SrMg2P2 in P-3m1 | derived from diffusion Monte Carlo on cohesion (with LDA's fixed nodes) and from the RPA on formation and cohesion (on r2SCAN's orbitals) | RPA underbinding in the cohesive energy: 0.08 eV atom⁻¹